DFT results

We ran DFT-r2SCAN on MoScSi in P-62m and found that its crystallographic density D_x is 5.56 g/cm3, its ΔE vs. competing phases is 148 meV atom⁻¹, its cohesive energy of the solid is 5.28 eV/atom and its DOS at E_F is 0.56 per eV per atom.
We ran r2SCAN+rVV10 on TaMg2N3 in Cmc21 and found that its bulk elastic modulus is 131 GPa.
We ran DFT-r2SCAN on NpNbO4 in C2/c and found that its V/N is 13.3 Å^3/atom.
We ran DFT-r2SCAN on a (0001)-oriented α-titanium surface and found that its surface energy per unit area is 2.20 J/m2. In the lab, Ti (P63/mmc) shows a mean surface energy of 1.7 J/m².